W solute at the Σ7(321)[-111] STGB of fcc Cu, substituting for Cu 3.5 Å from the boundary plane, one solute atom per 0.96 nm²; r2SCAN meta-GGA (remark: this method missed its lab check); segregation energy from substitutional solution in bulk copper (negative when the solute is bound): -0.26 eV